DFT results

| crystal | space group | case | theory | remark | result |
|---|---|---|---|---|---|
| monoclinic ZrO2 | P21/c | Cu on Zr's site, net spin 3 μB at charge +2 and 2 μB at charge +1 | HISS | the same atoms are lower as another defect; the spin is unsure; the host also self-traps holes; such values missed their lab check | vertical photoionization energy (hole release from charge +2) 2.26 eV |
| aluminum nitride | - | Cl on the N site, spin magnetic moments of 1 and 0 μB in charge states +1 and 0, respectively, metastable in charge state 0 | r2SCAN | such energies were too low in their lab check | vertical photoionization energy (electron release from charge 0) 1.32 eV; vertical emission energy if radiative (hole capture at charge 0) 3.58 eV |
| monoclinic gallium(III) oxide | - | Br on the O site, at the O site with 3 Ga neighbors (average distance 1.91 Å), spin moment 0 μB in the +3 charge state and 1 μB in the +2 charge state | HISS | one charge is never the lowest (negative U); the host also self-traps holes; such values missed their lab check | vertical photoionization energy (hole release from charge +3) 4.13 eV |
| C-type yttria | - | Si on the Y site, at the Y site with 6 O neighbors (average distance 2.28 Å), spin moment 1 μB in the +2 charge state and 0 μB in the +1 charge state | HSE06 | the host also self-traps holes; such energies were too low in their lab check | vertical photoionization energy (hole release from charge +2) 2.00 eV |